DFT results

1. three-coordinated Si defect (2 × Si, 1 × O neighbors) near the interface of Si(001) with Al₂O₃, 0.6 Å into the Si from interface 1, the upper (001) face of Si against Al2O3, total charge +1, reaction: Si-H → bare Si + H in a nearby bond: r²SCAN (remark: one path at one site in one model; the same calculation in HSE06 missed its lab check) TS energy w.r.t. neutral passivated site + h⁺ at E_VBM(Si) 2.33 eV, relative energy of the final state, referenced to the neutral passivated site and a Si VBM hole 1.60 eV